crystal	case	theory	remark	strongest-binding-site segregation energy, relative to the most stable site in bulk Cu (negative if bound) [eV]
O at the Σ17 (410)[001] symmetric tilt grain boundary in fcc Cu	1.26 solute atoms per nm²	PBEsol	the same calculation in r2SCAN missed its lab check	-1.28